Formula, Symmetry, Case, Theory, Remark, Result, observed
cinnabar (HgS), P3221, +1% biaxial strain in the (0001) plane, r2SCAN+D3(BJ), -, softest optical mode frequency at q = 0 (negative if unstable) 36.47 cm⁻¹, -
BiSBr, P21/m, -, DD-r2SCANH+SOC, -, calculated bandgap energy 1.96 eV, BiSBr (Pnma): optical gap = 1.96 eV (optical absorption)
cubic AgTeF6, "Fm-3m, cubic", +1.6% biaxial strain in the (111) plane, r²SCAN, -, a-axis length 8.616 angstrom; ρ 3.633 g/cm^3; mean distance to the closest neighbouring atom 2.029 angstrom; shortest F nearest-neighbour distance 1.988 angstrom; largest F–ligand distance in the first coordination shell 1.988 angstrom; strain perpendicular to the (111) plane -2.798 %, -
MgZrIrIn, F-43m, -1.5% uniaxial strain along [110], GGA-PBEsol, -, volume per atom 17.6 Å³/atom, -
tetragonal FeNi4, "I4/m, tetragonal", -, HSE, doubtful, softest optical mode frequency at q = 0 (negative if unstable) -437.7 cm⁻¹, -
AlIn2P3, P6322, -, DFT-LDA, -, ΔHf -0.06 eV atom⁻¹, -
orthorhombic HfPb2GeO8, "Cmmm, orthorhombic", -, r2SCAN+rVV10, -, calculated Eg^dir 0.965 eV, -
trigonal Ni2Li, "P-3m1, trigonal", -, r²SCAN, doubtful, net magnetization 0.39 μB per atom, -
orthorhombic Cr2MoSi, "Ama2, orthorhombic", -, BEEF-vdW, -, D(E) averaged from about 0.4 eV below to about 0.4 eV above EF 0.701 states/eV per atom; alloy formation enthalpy from the Pm-3n parent compounds Mo3Si and Cr3Si 52.69 meV atom⁻¹, -
Nb2Ni3Co, R-3m, at 10 GPa, PET-MAD-S 1.6 (machine-learned potential), without LO-TO splitting, highest optical phonon frequency at Γ 410 cm⁻¹, -
P2S3, Pnma, -, optB88-vdW, -, electron band mass 0.35 m_e, -
Ba2TiMnSe6, P-3m1, +2.25% biaxial strain in the (0001) plane, r²SCAN, not the ground state, net magnetization 0.30 μB per atom, -